Calculated properties

compound & space group & system & functional & remark & result \\
\hline
α-MgH2 & P42/mnm & +6.75% shear strain between [001] and [100] & GGA-PBEsol & - & average nearest-neighbor distance ⟨d_NN⟩ 1.923 Å; shortest bond length from Mg to its first coordination sphere 1.923 Å; longest Mg bond length in the first coordination shell 1.973 Å \\
TaC2 & No. 191 & on the lattice of TaB2 & GGA-PBEsol & - & average nearest-neighbor distance ⟨d_NN⟩ 1.997 Å; mean distance d_avg of the 3 nearest atoms from the C site 1.783 Å \\
LiMg & P-6m2 & on the lattice of LiPt & GGA-PBEsol & - & average nearest-neighbor distance ⟨d_NN⟩ 2.620 Å; mean distance d_avg of the 12 nearest atoms from the Mg site 2.671 Å \\
rock-salt ScS & Fm-3m & +2.25% uniaxial strain along [110], other dimensions held & GGA-PBEsol & - & average nearest-neighbor distance ⟨d_NN⟩ 2.573 Å; shortest bond length from S to its first coordination sphere 2.573 Å; longest S bond length in the first coordination shell 2.602 Å \\
NaInO2 & R-3m & +1% uniaxial strain along [0001], other dimensions held & GGA-PBEsol & - & average nearest-neighbor distance ⟨d_NN⟩ 2.273 Å; shortest bond length from In to its first coordination sphere 2.213 Å; longest In bond length in the first coordination shell 2.213 Å \\
SnCdSe2 & No. 166 & on the lattice of PbCdSe2 & GGA-PBEsol & - & average nearest-neighbor distance ⟨d_NN⟩ 2.903 Å; mean distance d_avg of the 6 nearest atoms from the Sn site 3.001 Å \\
rock-salt NbC & Fm-3m & +1.5% uniaxial strain along [001], other dimensions held & GGA-PBEsol & - & average nearest-neighbor distance ⟨d_NN⟩ 2.225 Å; shortest bond length from Nb to its first coordination sphere 2.225 Å; longest Nb bond length in the first coordination shell 2.258 Å \\
Be & No. 194 & +2.4% uniaxial strain along [0001], other dimensions held & GGA-PBEsol & - & average nearest-neighbor distance ⟨d_NN⟩ 2.241 Å; shortest bond length from Be to its first coordination sphere 2.241 Å; longest Be bond length in the first coordination shell 2.253 Å \\
ZrGeC2 & P3m1 & on the lattice of ZrSiC2 & GGA-PBEsol & - & average nearest-neighbor distance ⟨d_NN⟩ 1.989 Å; mean distance d_avg of the 4 nearest atoms from the Ge site 1.994 Å \\
3C-SiC & - & +2.4% uniaxial strain along [110], other dimensions held & GGA-PBEsol & - & average nearest-neighbor distance ⟨d_NN⟩ 1.895 Å; shortest bond length from Si to its first coordination sphere 1.895 Å; longest Si bond length in the first coordination shell 1.915 Å \\
Li3Ga2 & No. 166 & +3.6% shear strain between [0001] and [11-20] & GGA-PBEsol & - & average nearest-neighbor distance ⟨d_NN⟩ 2.611 Å; shortest bond length from Li to its first coordination sphere 2.604 Å; longest Li bond length in the first coordination shell 3.193 Å \\
Ti2CuGa & No. 123 & on the lattice of Ti2CuAl & GGA-PBEsol & - & average nearest-neighbor distance ⟨d_NN⟩ 2.705 Å; mean distance d_avg of the 12 nearest atoms from the Ga site 2.785 Å \\
SrMg2As2 & P-3m1 & - & GGA-PBEsol & doubtful & average nearest-neighbor distance ⟨d_NN⟩ 2.770 Å; mean distance d_avg of the 4 nearest atoms from the Mg site 2.681 Å \\
Mg3Bi2 & No. 164 & on the lattice of Mg3Sb2 & GGA-PBEsol & - & average nearest-neighbor distance ⟨d_NN⟩ 2.899 Å; mean distance d_avg of the 7 nearest atoms from the Bi site 2.957 Å \\
MoSi2 & P6422 & on the lattice of CrSi2 & r²SCAN & - & average nearest-neighbor distance ⟨d_NN⟩ 2.448 Å; mean distance d_avg of the 10 nearest atoms from the Mo site 2.497 Å \\
RuWN & P4/nmm & on the lattice of ZrWN & r²SCAN & - & average nearest-neighbor distance ⟨d_NN⟩ 2.095 Å; Ru-site bond distance averaged over the first neighbor shell 2.069 Å \\
ScGaAlN3 & No. 107 & +1.5% shear strain between [110] and [001] & GGA-PBEsol & - & average nearest-neighbor distance ⟨d_NN⟩ 2.029 Å; shortest bond length from Sc to its first coordination sphere 2.157 Å; longest Sc bond length in the first coordination shell 2.192 Å \\
zincblende GaAs & - & +4.5% biaxial strain in the (001) plane, other dimensions held & GGA-PBEsol & - & average nearest-neighbor distance ⟨d_NN⟩ 2.527 Å; shortest bond length from As to its first coordination sphere 2.527 Å; longest As bond length in the first coordination shell 2.527 Å \\
WRu2Al & No. 225 & on the lattice of NbRu2Al & GGA-PBEsol & - & average nearest-neighbor distance ⟨d_NN⟩ 2.651 Å; mean distance d_avg of the 8 nearest atoms from the W site 2.651 Å \\
Cd2SnSSe2 & No. 107 & on the lattice of Pb2SnSSe2 & r²SCAN & - & average nearest-neighbor distance ⟨d_NN⟩ 2.659 Å; mean distance d_avg of the 6 nearest atoms from the Cd site 3.019 Å \\
MgCd2S3 & I-4m2 & on the lattice of MgZn2S3 & GGA-PBEsol & - & average nearest-neighbor distance ⟨d_NN⟩ 2.347 Å; mean distance d_avg of the 4 nearest atoms from the Cd site 2.394 Å \\
rock-salt HfN & Fm-3m & +3% biaxial strain in the (001) plane, other dimensions held & GGA-PBEsol & - & average nearest-neighbor distance ⟨d_NN⟩ 2.251 Å; shortest bond length from N to its first coordination sphere 2.251 Å; longest N bond length in the first coordination shell 2.318 Å \\
D022 TiAl3 & No. 139 & +1.5% biaxial strain in the (001) plane, other dimensions held & GGA-PBEsol & - & average nearest-neighbor distance ⟨d_NN⟩ 2.738 Å; shortest bond length from Al to its first coordination sphere 2.738 Å; longest Al bond length in the first coordination shell 2.885 Å \\
BeSnS2 & No. 156 & on the lattice of BeZnS2 & GGA-PBEsol & - & average nearest-neighbor distance ⟨d_NN⟩ 2.149 Å; mean distance d_avg of the 4 nearest atoms from the Sn site 2.525 Å \\